Computed values

We ran hybrid DFT (HSE06) on AlScBi2O6 (R3) (remark: doubtful: it includes the strain energy of another functional's geometry) and found that its energy of mixing from BiAlO3 and BiScO3 in the R3c structure is 12.71 meV/atom.